DFT results

OH- and NH-terminated β-Si3N4(0001) (6.0 OH/nm², 6.0 NH/nm²), RuO4 adsorbed, 1.50 nm² supercell
functional: transition-state theory on rev-vdW-DF2//r²SCAN+rVV10
remark: not checked against measurements; the slab has a lower form
log10 of the rate constant for non-dissociative desorption in s⁻¹ at 150 °C: 12.8

bare (110) face of tungsten, reaction Hf(MeCp)2Me(OMe) → C14H19HfO* + H* (by C-H scission; Hf(MeCp)2Me(OMe) = methoxo(methyl)bis(methylcyclopentadienyl)hafnium) at a full inhibitor layer of butylphosphonic acid (bound by BuPO3H2 → PC4H10O3* + ½ H2; 5.4 per nm²), less one molecule per cell,, A = 1.48 nm², P = 10 Pa
functional: transition-state theory on optB88-vdW//r²SCAN+rVV10
remark: not checked against measurements; from a constrained structure, not a true saddle; the final products' energy is unknown; the reference layer relaxed to a lower form; with estimated vibrations
log10 of the net turnover frequency in s⁻¹ at 150 °C, neglecting competing reactions: -47.6
log10 of the net turnover frequency in s⁻¹ at 250 °C, neglecting competing reactions: -39.3
log10 of the net turnover frequency in s⁻¹ at 350 °C, neglecting competing reactions: -33.7

gas-phase reaction cyclo[C(CH3)CH2CH2CHCHCH] → cyclo[C(CH3)CH2CHCHCHCH] + H
functional: a collision-limit estimate on ωB97M(2)//PBE0-D3(BJ) with Lindemann falloff
remark: not checked against measurements
log₁₀ kub (s⁻¹), upper bound at T = 300 °C and p(N2) = 100 Pa: -12.2

zinc-blende GaAs [F-43m], vacancy of As, net spin 1 μB at charge 0 and 0 μB at charge -1
functional: r²SCAN
remark: one charge is never the lowest (negative U); such values missed their lab check
reorganization energy in charge state -1, from the optimized geometry of charge state 0: 0.64 eV

cubic C [Fd-3m], substitutional H dopant (H_C), neutral, off-center H, 1 unpaired electron, defect concentration 1×10²⁰ cm⁻³
functional: PBEsol (partly with r²SCAN force constants) + T-matrix and Boltzmann transport
remark: the same calculation in r2SCAN missed its lab check; leaves out scattering by the defect's spin or reorientation; from a small supercell, whose images affect the defect strongly
mean inverse phonon lifetime at 4 THz from the defect mass difference alone: 0.036 ns⁻¹
mean inverse phonon lifetime at 6 THz from the defect mass difference alone: 0.18 ns⁻¹
mean inverse phonon lifetime at 8 THz from the defect mass difference alone: 0.54 ns⁻¹
mean inverse phonon lifetime at 12 THz from the defect mass difference alone: 2.6 ns⁻¹
mean inverse phonon lifetime at 16 THz from the defect mass difference alone: 9.2 ns⁻¹
mean inverse phonon lifetime at 24 THz from the defect mass difference alone: 39 ns⁻¹

TiO2 with a rutile-type crystal structure, (110) film strained 50% of the way to the lattice of WO2, space group Imma
functional: HSE06 on r²SCAN+rVV10 geometries
remark: not checked against measurements
computed energy band gap: 3.52 eV

m-ZrO2, Sb atom occupying a Zr lattice site (Sb_Zr), lowest formation energy configuration for each q
functional: HSE06
remark: not checked against measurements
E_f(strained) − E_f(unstrained) for q = +1 at EF = E_VBM, hydrostatic ΔV/V0 = -1.5%: -10 meV
E_f(strained) − E_f(unstrained) for q = +1 at EF = E_VBM, hydrostatic ΔV/V0 = +1.5%: -11 meV
change in defect formation energy at -2% biaxial strain in the (001) plane for charge state +1, with the Fermi level at the VBM: -335 meV
change in defect formation energy at +2% biaxial strain in the (001) plane for charge state +1, with the Fermi level at the VBM: 204 meV
formation energy change ΔE_form at the VBM for defect charge +1 (uniaxial stress ∥ [100], -1% strain): -40 meV
formation energy change ΔE_form at the VBM for defect charge +1 (uniaxial stress ∥ [100], +1% strain): 40 meV

bare (0001) face of ruthenium, reaction Ru(tmm)(CO)3 → Ru(tmm)(CO)2* + CO* (Ru(tmm)(CO)3 = tricarbonyl(trimethylenemethane)ruthenium) at a full inhibitor layer of butylphosphonic acid (bound by BuPO3H2 → PC4H10O3* + ½ H2; 5.7 per nm²), A = 1.57 nm², P = 10 Pa
functional: transition-state theory on optB88-vdW//r²SCAN+rVV10
remark: not checked against measurements; a structure isn't fully relaxed; a surface atom is drawn up, over an unknown barrier; from a constrained structure, not a true saddle; other bonds change too; the final products' energy is unknown; the reference layer relaxed to a lower form; with estimated vibrations
log10 of the net turnover frequency in s⁻¹ at 150 °C, neglecting competing reactions: -60.2
log10 of the net turnover frequency in s⁻¹ at 250 °C, neglecting competing reactions: -49.0
log10 of the net turnover frequency in s⁻¹ at 350 °C, neglecting competing reactions: -41.3

bare Cu(111), reaction [C4H9O3P]H* + MoCl5 → [C4H9O3P]MoCl4* + HCl at a full inhibitor layer of butylphosphonic acid (bound by BuPO3H2 → PC4H10O3* + ½ H2; 5.4 per nm²), 1.48 nm² cell, gas at 10 Pa
functional: transition-state theory on r²SCAN+rVV10
remark: not checked against measurements; from a constrained structure, not a true saddle; with estimated vibrations
base-10 logarithm of the reactive sticking coefficient, 400 °C: -23.2

monoclinic Pd7Ga3 [C2/m], crystal structure from r²SCAN, cell edges b, c, a in order of increasing length
functional: HSE06 + Boltzmann transport with a constant mean free path
remark: the same calculation in r2SCAN missed its lab check; so anisotropic that a polycrystal's value can lie far from the mean
orientationally averaged weak-field ordinary Hall coefficient at 295 K: 0.359 ×10⁻¹⁰ m³/C

amorphous phase of In-Ga-Zn-O with 2:3:1 cation stoichiometry, In atom (bonded to 5 O at 2.08 to 2.22 Å), defect-free quenched configuration #1
functional: r²SCAN
remark: such values missed their lab check, which had only other elements; a learned potential made the glass
nuclear quadrupole interaction constant C_Q(¹¹⁵In): 188 MHz
EFG tensor asymmetry: 0.15

wurtzite GaN [P63mc], interstitial Ir, charge +1, atom: N with 1 Ir at 1.81 Å and 2 Ga at 1.87 to 1.94 Å, 1.8 Å from the defect
functional: HSE06 ΔSCF on r²SCAN geometries
remark: such values missed their lab check
EB(N 1s) − EB(N 1s, perfect crystal): 0.51 eV

cyclic CH(CH2CH3)CH2CH2CH2CH2 adsorbed on Si-terminated NiSi2(111)
functional: r²SCAN+rVV10//rev-vdW-DF2
remark: the same calculation in rev-vdW-DF2 missed its lab check
E_ads (negative if bound): -0.54 eV
E_f (vs. CH4(g), H2(g)): 4.73 eV

GaCl3 on Ir(111) with one fcc-hollow O per four surface Ir atoms in a (2×2) arrangement, molecular adsorbate, areal density 0.98 nm⁻²
functional: r²SCAN+rVV10
remark: at best metastable, as a reacted form is lower in r2SCAN+rVV10
net atoms-in-molecules (Bader) charge on the adsorbate: 0.11 e
ΔΦ_ads: 0.39 eV

Al adatom on a free-standing 1H-TaS2 monolayer containing a single top-layer S vacancy, deposited from above, final relaxed position, 47 atoms in the periodic sheet
functional: rev-vdW-DF2
work function of the atom-bearing side: 5.60 eV

Co grown pseudomorphically on Al(110)
functional: r²SCAN+rVV10
remark: this method missed its lab check on wetting; two layers have merged into one denser, buckled layer; a form with a torn or sheared substrate is lower; the reference is hcp Co, though this method puts fcc lower
film growth energy per atom for monolayer 3, referenced to the relaxed bulk metal: -0.29 eV
energy to add 3 monolayers together from the unstrained bulk metal, per cell with one atom in each: 0.59 eV